Calculated properties

polar o-Hf0.5Zr0.5O2 with 6.25% of the cations replaced by Ce, (001)-oriented film at -3% biaxial strain, single Hf15Zr15Ce2O64 special quasirandom structure, lowest unconstrained polarization-switching path found for 32 formula units by HSE06 on r2SCAN+rVV10 geometries => computed band gap (at the transition state) 4.1 eV
P-substituted 3C-SiC (F-43m) at a doping level of 3.0×10²¹ atoms/cm³ (6.25% of Si lattice positions), neutral dopants on a regular lattice, r2SCAN cell of the dopant-free crystal, SOC off by HSE06 on r2SCAN geometries (remark: this method missed its lab check) => Fermi level above the valence band edge 3.132 eV, optical effective mass of the electrons 0.404 m_e, unscreened plasma energy 3.21 eV
bare W(110) surface, tris(dimethylamino)silane adsorbed on a full inhibitor layer of (dimethylamino)trimethylsilane (bound by SiMe3(NMe2) → SiC5H14N* + ½ H2; 2.0 per nm²), in-plane cell area 1.48 nm² by transition-state theory on r2SCAN+rVV10 (remark: not checked against measurements; with estimated vibrations) => log10 of the rate constant of molecular desorption in s⁻¹ (150 °C) 12.3
amorphous InGaZnO_x (In/Ga/Zn molar ratio 2/1/2), O atom (bonded to 2 Ga and 2 Zn; 2.98 Å from the defect) at an O vacancy holding one H (charge -1; as H on metal; the missing O was bonded to 3 In and 1 Ga; nearest metals Ga at 1.6 Å, In at 2.2 Å, In at 2.4 Å, In at 2.5 Å and Ga at 3.4 Å) by HSE06 on r2SCAN geometries (remark: such values missed their lab check; a learned potential made the glass; the structure isn't a minimum in HSE06; it may ionize in a larger cell; metals trap two of the electrons, and in HSE06 such forms are almost never as stable as charge +1) => quadrupole coupling C_Q of ¹⁷O 2.49 MHz